Simulation summary

At the r2SCAN+rVV10+SOC level, YZnPb (P63/mmc) (-1.5% biaxial strain in the (11-20) plane) shows an atomic volume of 23.1 A^3/atom.

At the DFT-HSE06 level, IrCu₁₅ (P6̄m2) shows an atomic volume of 12.2 A^3/atom.

According to SevenNet-0 (machine-learned potential), NbCo₂Cu₃Al₂ (P3m1) has an atomic volume of 13.4 A^3/atom.

According to DFT-PBEsol, Ba2ScTaO6 (Pmm2) has an atomic volume of 13.8 A^3/atom.